Calculated properties

Crystal & Space group & Method & Result \\
\hline
triclinic C32H22Cd2N6O14 & P-1, #2 & r2SCAN+rVV10 & volume 11 Å³/atom \\
TiVTe4 & C2/m & r2SCAN+rVV10 & resistivity times mean free path along worst axis 91.8 ×10⁻¹⁶ Ω m² \\
orthorhombic SnWO4 & - & DFT (r2SCAN) & bulk over shear modulus 1.88; longitudinal sound speed 4.37 km/s; transverse sound speed 2.44 km/s; mean sound speed 2.71 km/s; Debye temperature 337 K; minimum lattice thermal conductivity 0.89 W/(m K) \\
cubic rubidium lithium aluminum chloride Rb2LiAlCl6 & Fm-3m, #225 & r2SCAN+rVV10 & nearest neighbours (Al–Cl) 2.33 Å; nearest neighbours (Li–Cl) 2.56 Å; nearest neighbours (Rb–Cl) 3.46 Å \\
cubic intermetallic HfNiPdIn & F-43m, #216 & DFT (r2SCAN) & states at the Fermi level per eV per atom of its element (Hf 5d) 0.86; states at the Fermi level per eV per atom of its element (Ni 3d) 0.72; states at the Fermi level per eV per atom of its element (Pd 4d) 0.30; states at the Fermi level per eV per atom of its element (In 5s) 0.023; states at the Fermi level per eV per atom of its element (In 5p) 0.38 \\
rhombohedral Br4 Cl1 Cs8 H3 & R-3m, #166 & hybrid DFT (HSE06) & calculated band gap 4.2 eV \\
hexagonal lanthanum magnesium silicide La2Mg6Si3 & P-62m, #189 & DFT (r2SCAN) & field gradient Vzz (La) -5.42 ×10²¹ V/m²; field gradient's asymmetry (La) 0.00; quadrupole coupling size (La) 27.0 MHz; highest NQR line (La) 5.78 MHz; field gradient Vzz (Si) -0.88 ×10²¹ V/m²; field gradient's asymmetry (Si) 0.13 \\
CaMgPd4Sn2 & R-3m & DFT (r2SCAN) & field gradient Vzz (Ca) -1.27 ×10²¹ V/m²; field gradient's asymmetry (Ca) 0.00; quadrupole coupling size (Ca) 1.25 MHz; highest NQR line (Ca) 0.268 MHz; field gradient Vzz (Mg) -0.59 ×10²¹ V/m²; field gradient's asymmetry (Mg) 0.00 \\